formula & space group & case & method & remark & result \\
\hline
aqueous-phase [MoO$_{2}$(C$_{3}$H$_{5}$O$_{3}$)(OH)(H$_{2}$O)] & - & distorted octahedral, singlet, ligand bound by 1 alcohol O and 1 carboxyl O, protonated at carboxyl O; ligand, in any protonation state: L-lactate & ωB97M-V/SMD//B3LYP-D4 with no outer waters & - & IAO charge on Mo 1.87 e; intrinsic atomic orbital charge on the L-lactate ligand -0.3 e; IAO charge on the water ligand 0.11 e; average net charge per oxo ligand from IAO population analysis -0.63 e; IAO charge on the hydroxide ligand -0.41 e; IAO partial charge of the most positively charged hydrogen atom 0.444 e \\
bare W(110) surface & - & MoCl5 adsorbed on a full inhibitor layer of C6H6 (bound by C6H6 → C6H5* + ½ H2; 2.7 per nm²), less one molecule per cell,, 1.48 nm² of surface per supercell & transition-state theory on optB88-vdW//r2SCAN+rVV10 & not checked against measurements; with estimated vibrations & Arrhenius activation energy E$_{a}$,des for desorption of the intact molecule, T = 400 °C 5.26 eV; base-10 logarithm of the rate constant for desorption of the intact molecule in s⁻¹ at 250 °C -32.0; base-10 logarithm of the rate constant for desorption of the intact molecule in s⁻¹ at 400 °C -20.7; base-10 logarithm of the rate constant for desorption of the intact molecule in s⁻¹ at 550 °C -13.6 \\
pristine (001) facet of C54-type TiSi$_{2}$ & - & C atom (bonded to H, 2 C and Co, and to Ti of the surface; C-C 1.45 Å, C-Co 2.00 Å, C-surface Ti 2.45 Å) of intact adsorbed CoCp2, adsorbate coverage of 0.64 per nm² & r2SCAN on r2SCAN+rVV10 geometries & the thin slab distorts; the surface is metastable, as it has a lower form; partly dissociated, with a bond stretched by over 18% & net Bader charge of the carbon atom in the ground state -0.32 e; Bader charge on C in the core-hole state, including the charge of the hole -1.25 e; extra electrons in the adsorbate's Bader volumes with the core hole relative to the ground state (overestimate of charge transfer) 0.68 \\
an adatom of Ti on free-standing monolayer WS2 (2H) under 4% biaxial tension & - & - & HSE06 & not checked against measurements & binding energy of the free neutral atom to the sheet (positive if bound) 2.17 eV \\
gas-phase dissociation ZnHPh → ZnH + Ph & - & - & r2SCAN-D4//ωB97X-D3(BJ) & not checked against measurements & BDE(0 K) 3.26 eV \\
amorphous 2:1:1 indium-gallium-zinc oxide & - & Zn atom (bonded to 5 O at 1.97 to 2.19 Å), pristine, quenched model 7 & HSE06 on r2SCAN geometries & such values missed their lab check; a learned potential made the glass & ⁶⁷Zn quadrupolar coupling constant C_Q 21.7 MHz \\
amorphous InGaZnO$_{4}$ cooled from the melt at 3 K/ps & - & O atom (bonded to 2 In and 2 Zn at 2.04 to 2.19 Å), pristine, quenched model 7 & r2SCAN & such values missed their lab check; a learned potential made the glass & ¹⁷O quadrupole coupling constant (C_Q) 1.27 MHz; electric-field-gradient (EFG) asymmetry η 0.60 \\
perovskite CaTiO$_{3}$ with 2 substitutional Ga_Ti and 1 V_O in 8 formula units & - & most stable of the arrangements considered, mechanically free, symmetry Pm, pseudocubic a, b, c from shortest to longest & PBEsol & not checked against measurements & a 3.795 Å; length of lattice vector b 3.804 Å; unit cell parameter c 3.810 Å; formula unit volume V$_{fu}$ 54.98 Å³; avg. ∠M–X–M (X = anion linking MX₆ octahedra) 153.4 degrees; max. cell-angle deviation from 90° 1.0 degrees \\
the gas-phase dissociation BCl2(NSi2H6) → BCl(NSi2H6) + Cl & - & - & ωB97M-V//ωB97X-D3(BJ) & not checked against measurements & BDE(0 K) 5.23 eV \\
Ta(CH$_{3}$O)(NH)* → Ta(CH$_{3}$O)N* + H* on the N-terminated ε-TaN(10$\bar{1}$1) surface & - & - & harmonic transition-state theory on RPBE//rev-vdW-DF2 & - & log₁₀ of the forward rate constant k$_{f}$ (s⁻¹) at 200 °C 4.6; log₁₀ of the forward rate constant k$_{f}$ (s⁻¹) at 300 °C 6.1; log₁₀ of the forward rate constant k$_{f}$ (s⁻¹) at 400 °C 7.1; log10 of the reverse rate coefficient in s⁻¹ per surface site at 300 °C, for unit coverages of the reacting species 0.5 \\
MgO & Fm-3m & Os on Mg's site, in its lowest form at each charge & HSE06 & the supercell may bias an open shell's anisotropy; not checked against measurements & E$_{f}$(strained) − E$_{f}$(unstrained) for q = +2 at E$_{F}$ = E$_{VBM}$, hydrostatic ΔV/V$_{0}$ = -1.5% 84 meV; E$_{f}$(strained) − E$_{f}$(unstrained) for q = +2 at E$_{F}$ = E$_{VBM}$, hydrostatic ΔV/V$_{0}$ = +1.5% -79 meV; change in defect formation energy at -2% biaxial strain in the (001) plane, most favorable orientation, charge state +2, Fermi level at the VBM 247 meV; change in defect formation energy at +2% biaxial strain in the (001) plane, most favorable orientation, charge state +2, Fermi level at the VBM -110 meV; formation enthalpy change of the defect in charge state +2 with uniaxial loading along [110] to -1% strain, preferred orientation, Fermi energy at the valence-band edge 98 meV; formation enthalpy change of the defect in charge state +2 with uniaxial loading along [110] to +1% strain, preferred orientation, Fermi energy at the valence-band edge 50 meV \\
HfN & Fm$\bar{3}$m, no. 225 & F interstitial defect, energetically preferred site, F with 4 Hf and 4 N neighbors, referenced to F$_{2}$ gas & RPBE on rescaled r2SCAN geometries & not checked against measurements & solution energy E$_{sol}$ excluding zero-point energy 0.70 eV; dissolution energy with r2SCAN zero-point correction 0.78 eV \\
β-Si$_{3}$N$_{4}$ & - & substitutional Ta impurity at the Si site, net spin moment: 1 μB for charge 0, 0 μB for charge -1 & r2SCAN & the spin is unsure; a lower electronic state was found; such values missed their lab check & structural relaxation energy of the q = 0 state from the atomic positions of the q = -1 state 1.23 eV; Huang-Rhys parameter for charge state 0, from the relaxed geometry of charge state -1 27; effective phonon frequency ħΩ for charge state 0 in the 0/-1 configuration coordinate diagram 40 meV; structural relaxation energy of the q = -1 state from the atomic positions of the q = 0 state 0.95 eV; Huang-Rhys parameter for charge state -1, from the relaxed geometry of charge state 0 21; effective phonon frequency ħΩ for charge state -1 in the 0/-1 configuration coordinate diagram 38 meV \\
layered hexagonal (held flat) ZnO with Mg on 4.17% of the cation sites & - & stress-free, one quasi-random Zn46Mg2O48 cell & PBEsol & not checked against measurements & E − E$_{wz}$ 113.8 meV per formula unit \\
aqueous conversion of [Fe(HCO3)(OH)(H2O)4]⁺ (octahedral, sextet, ligand bound by 1 O, protonated at O) to [Fe(CO3)(H2O)4]⁺ (octahedral, sextet, ligand bound by 2 O) & - & balanced by liquid water; ligand, in any protonation state: carbonate & ωB97M-V/SMD//B3LYP-D4 with no outer waters & not checked against measurements & standard Gibbs free energy change at 25 °C 8.6 kJ/mol \\
gas-phase reaction Ru(C6H6) + C6H5OH → RuH(OC6H5)(C6H6) & - & second reactant: a molecular model of a phenolic hydroxyl; surface modeled: an oxidised carbon mask, or a resist & ωB97M-V//ωB97X-D3(BJ) (ωB97X-V for some structures) & not checked against measurements & 298 K reaction enthalpy -163.4 kJ/mol; reaction Gibbs free energy (T = 100 °C, p = 1 bar) -95.4 kJ/mol; reaction Gibbs free energy (T = 200 °C, p = 1 bar) -75.9 kJ/mol; reaction Gibbs free energy (T = 300 °C, p = 1 bar) -56.3 kJ/mol; reaction Gibbs free energy (T = 400 °C, p = 1 bar) -36.8 kJ/mol \\
orthorhombic CoP & - & - & optB88-vdW//rev-vdW-DF2 & not checked against measurements & formation energy (from solid Co and black phosphorus) -0.55 eV/atom \\
ZrO2 & P42/nmc & tetragonal structure, in shear on (011) along [100], other stresses relaxed & PBEsol & not checked against measurements & critical engineering shear strain at the stress peak 3.5 % \\
reaction Al(CH3CH(CH2)CH3)Cl2* → AlCl2* + CH3CH(CH2)CH3* on Al/Sc-terminated Al3Sc(111) & - & - & rev-vdW-DF2 & this method missed its lab check & E$_{TS}$ − E$_{IS}$, with the adsorbed reactant as initial state 0.90 eV; TS energy vs. gas-phase reactant -1.02 eV \\
amorphous 2:2:1 indium-gallium-zinc oxide & - & O atom (bonded to 1 In, 2 Ga and 1 Zn; 3.75 Å from the defect) at interstitial H (charge +1; as a hydroxyl; nearest metals Zn at 2.4 Å, Zn at 2.4 Å, In at 2.7 Å, In at 3.4 Å and Ga at 3.5 Å) & r2SCAN & such values missed their lab check; a learned potential made the glass & ¹⁷O quadrupole coupling constant (C_Q) 2.90 MHz; electric-field-gradient (EFG) asymmetry η 0.75 \\
lanthanum-doped Hf$_{0.5}$Zr$_{0.5}$O$_{2}$ in the polar Pca2_1 phase, La on 6.25% of cation sites with compensating V_O on 1.56% of O sites & - & zero external stress, single Hf$_{15}$Zr$_{15}$La$_{2}$O$_{63}$ SQS cell, concerted ferroelectric switching by O migration across the cation layers via Pbcm & PBEsol & the same calculation in r2SCAN+rVV10 missed its lab check; real films switch at far lower fields & E$_{c}$,int from the path's maximum slope, forward direction 16.8 MV/cm; theoretical intrinsic coercivity from the steepest slope of the polarization-reversal path, backward 17.0 MV/cm \\
solid molybdenum formation via MoCl$_{5}$(g) + 5/4 CH$_{3}$OH(g) → Mo(s) + 5/4 CO(g) + 5 HCl(g) & - & - & ωB97M(2) with measured sublimation enthalpies & the same calculation in ωB97M-V missed its lab check & enthalpy change of the reaction at 298 K 0.57 eV \\
gaseous SiF3(NMe2) & - & name: (dimethylamino)trifluorosilane & ωB97M-V//ωB97X-D3(BJ) & not checked against measurements & ionization energy without geometry relaxation 9.54 eV; adiabatic ionization energy 8.94 eV \\
Gd-doped antipolar orthorhombic Pbca Hf$_{0.5}$Zr$_{0.5}$O$_{2}$ with 6.25% Gd on the cation sites and 1.56% charge-compensating O vacancies on the O sites & - & in-plane lattice fixed to the polar phase's (001) plane at +1% biaxial strain, most stable orientation of this phase, one Hf$_{15}$Zr$_{15}$Gd$_{2}$O$_{63}$ special quasirandom structure & HSE06 on r2SCAN+rVV10 geometries & not checked against measurements; 4f levels left out & highest occupied level relative to that of the polar Pca2_1 film, aligned at the anions -0.09 eV; E$_{CBM}$ − E$_{CBM}$(polar Pca21 film), aligned at the anions 0.10 eV \\
the reaction RuO2* → RuO* + O* on Ru(0001) & - & - & harmonic transition-state theory on rev-vdW-DF2 & this method missed its lab check on barriers & log₁₀ of the forward rate constant k$_{f}$ (s⁻¹) at 200 °C 10.8; log₁₀ of the forward rate constant k$_{f}$ (s⁻¹) at 300 °C 11.2; log₁₀ of the forward rate constant k$_{f}$ (s⁻¹) at 400 °C 11.4; log10 of the reverse rate coefficient in s⁻¹ per surface site at 300 °C, for unit coverages of the reacting species 6.9; log10 of the reactive sticking coefficient at 300 °C 0.0 \\
Ni(111): cyclo[CH$_{2}$CH$_{2}$CH$_{2}$CH$_{2}$CH$_{2}$CH]* → cyclo[CH$_{2}$CH$_{2}$CH$_{2}$CH$_{2}$CHCH]* + H* & - & - & RPBE//rev-vdW-DF2 & - & E$_{TS}$ − E$_{IS}$, with the adsorbed reactant as initial state 0.57 eV \\
polar orthorhombic (Pca21) Hf0.5Zr0.5O2 with Ti on 12.5% of the cation sites & - & (001) film at +2% biaxial strain, one quasi-random Hf14Zr14Ti4O64 cell, single domain, axis 1 the long one and 3 along the polarization as counted from fluorite & r2SCAN+rVV10 & - & e33 (clamped-ion) 0.57 C/m2; e33, ionic part -4.08 C/m2; elastic stiffness coefficient C33, clamped-ion contribution 427 GPa \\
CoSi$_{2}$ & Fm$\bar{3}$m, no. 225 & O interstitial defect & LAK + defect scattering theory & not checked against measurements & dρ_0/dc (c → 0) 8.06 μΩ cm per at.% \\
Al$_{3}$Ni & Pnma, no. 62 & randomly distributed Ni vacancies, concentration 25% on the nickel sublattice, 6.2 per 100 sites overall & PBEsol & - & RMS atomic displacement from lattice sites 0.10 Å; largest principal strain against the perfect crystal at equal volume (in any cell, uncertain by up to 2 points) 1.5 % \\
cation-deficient wurtzite ZnO with 2.08% of cation sites vacant to compensate Sc on 4.17% of cation sites & - & unstressed, one Zn$_{45}$Sc$_{2}$O$_{48}$ SQS, uniform polarity inversion across the flat-layer hexagonal state & r2SCAN+rVV10 & this method missed its lab check; real films switch at far lower fields & E$_{c}$,int from the path's maximum slope, forward direction 13.0 MV/cm; theoretical intrinsic coercivity from the steepest slope of the polarization-reversal path, backward 13.5 MV/cm \\
Si impurity at the coincidence-matched Rh(111)/bilayer-graphene heterointerface & - & 1 solute per 0.81 nm², 13:16 surface-cell coincidence, twist 13.9°, graphene strain -1.6% and -1.6% & RPBE+D4 & the same calculation in r2SCAN missed its lab check; an idealized interface, with no sites tried inside the graphene & Rice-Wang strengthening energy η per solute atom (η < 0 for embrittlement, solute on the graphene side after separation) 6.24 eV \\
zinc-blende ZnSe & F-43m & interstitial H next to interstitial H, in its lowest form at each charge & HSE06 & not checked against measurements & relaxation volume in charge state 0 6.5 Å³; lower bound over defect orientations of the formation energy change per unit tensile biaxial strain in the (001) plane, defect charge 0 -28 meV/%; (dE_f/dε_∥)_max over orientations, (001) biaxial strain, tension positive, q = 0 -18 meV/%; strain derivative of the defect formation energy for uniaxial stress along [110] (tensile strain positive), charge state 0, minimum over defect orientations -14 meV/%; rate of change of the formation energy with uniaxial-stress tensile strain along [110], q = 0, highest value over orientations -9 meV/% \\